## thortveitite-type manganese(II) diarsenate, (110) facet, 10.4 Å thick layer
r²SCAN results
remark: not the ground state
total magnetic moment per atom: 0.91 μB per atom

## CaIr4Si2 (space group P42/mnm), neutral Ir-on-Ca antisite, 28-atom cell, from the pure elements
OFR2 results
remark: doubtful: it includes the strain energy of another functional's geometry
ΔEf: 4.29 eV

## 6H-zinc monosulfide, neutral Zn vacancy (V_Zn) (site 1 of 3), supercell size: 36 atoms, chemical potential limit: Zn-rich
SevenNet-l3i5 (machine-learned potential) results
ΔEf: 3.87 eV

## W2CoNi (space group C2/m), (010) facet, 8.3 Å thick layer
HISS results
electron work function: 3.84 eV

## RbAgO2 (space group C2/c), (100) facet, 6.5 Å thick layer
HISS results
computed minimum direct band gap: 4.118 eV

## Ag4Zn (space group C2/m), (100) facet, 9.5 Å thick layer
r²SCAN results
computed VBM–CBM gap: 0.00 eV

## Y2CrMnO6 (space group P2_1/c)
r²SCAN results
remark: not the ground state
computed VBM–CBM gap: 0.59 eV

## MnFe2PtNi12 (space group I4/mmm), neutral Fe vacancy (V_Fe), 32-atom simulation cell
r²SCAN results
average outward movement of the atoms coordinating the defect site: -0.025 Å
maximum displacement of a host atom from its unrelaxed position: 0.038 Å

## In8P3As5 (space group Cm), Hg substituting for In (site 6 of 6), 1 in 16
LDA results
remark: doubtful: it includes the strain energy of another functional's geometry
substitution energy: 1.14 eV

## Ni2Au3CuSn6 (space group P-31m), (11-20) facet, 7.2 Å thick layer
r²SCAN results
avg. NN distance rNN: 2.590 Å
slab thickness between the outermost nuclei: 5.660 Å
separation of the closest pair of atoms: 2.558 Å

## KNaGe2As2 (space group P3m1), (11-20) surface, 5.7 Å film
TASK results
electron affinity (EA): 1.96 eV

## Rh3AuZn4 (space group Pmmm), substitutional Ni on the Au site (Ni_Au), 1 out of 4
r²SCAN results
a-axis lattice constant: 3.075 Å
unit-cell edge length b: 4.196 Å
unit-cell edge length c: 8.400 Å
average nearest-neighbor distance at the 14-coordinate dopant site: 2.742 Å
volume change per atom: -1.630 %